DFT results

monoclinic HfO2, tellurium-for-oxygen substitution, q = -1, S = 1/2, 3-fold coordinated O site with a mean Hf–O distance of 2.08 Å, approximate C1 symmetry by PBEsol on HSE06 geometries -> spin population summed over all Hf atoms 0.66 electrons, spin population summed over all O atoms 0.33 electrons, spin population summed over all Te atoms 0.01 electrons